Crystal, Space group, Case, Functional, Remark, Formation energy [eV/atom]
rhombohedral ZrHfGeN, R3m, -, RPBE, doubtful: it includes the strain energy of another functional's geometry, -1.0
SrCaSn2O6, P4/mmm, -, PBEsol, -, -2.2
HgB2TiO6, R-3, -, PBEsol, -, -2.2
monoclinic IrV3O8, C2/m, -, BLYP, doubtful: it includes the strain energy of another functional's geometry, -2.1
tetragonal InNaO, P4222, -, PBE, -, -0.8
hexagonal ordered W0.75Mo0.25S2, P-6m2, -, PBE+D3(BJ), -, -1.0
trigonal PbCdTe2, P3m1, -, PBEsol, -, -0.2
monoclinic InGa2As3, Pm, Pm atomic arrangement with 44% mixed pairs, PBEsol, -, -0.3
sulvanite-type copper tantalum sulfide, P-43m, -, PET-OMat-S (machine-learned potential), -, -0.6
tetragonal ScTaO4 (scandium tantalate), P-4m2, -, WC, doubtful: it includes the strain energy of another functional's geometry, -3.4
orthorhombic In3P2As, Imm2, -, MACE-MPA-0 (machine-learned potential), -, -0.2
orthorhombic FeCo3, Pmmm, -, r2SCAN, doubtful: it includes the strain energy of another functional's geometry, 0.0
pyrochlore cadmium pyrotantalate, -, -, LDA, doubtful: it includes the strain energy of another functional's geometry, -2.6
tetragonal Co2FeMg, P4/mmm, -, MACE-MPA-0 (machine-learned potential), -, 0.0
Zn2Ge, Fm-3m, -, LDA, -, 0.1
Mg14AgSb, P-6m2, -, r2SCAN, -, 0.0
rhombohedral Mg2HfSnO6, R3, -, r2SCAN, -, -2.9
cubic Fe5Co3, Im-3m, -, PBEsol, -, -0.1
tetragonal ordered TiGe0.5Si0.5, P4/mmm, -, PBE, -, -0.5
trigonal HfWCN, P3m1, -, MACE-MPA-0 (machine-learned potential), -, -0.5
ordered ReS1.5Se0.5, -, free-standing 2D crystal, r2SCAN, doubtful: it includes the strain energy of another functional's geometry, -0.4
orthorhombic La3TiBi2O9, Cmmm, -, WC, -, -2.2
tetragonal LiBiO2, P4mm, -, MACE-MPA-0+D3(BJ) (machine-learned potential), -, -1.6
trigonal ordered Cd0.5Zn0.5S, P-3m1, -, PBEsol, -, -0.5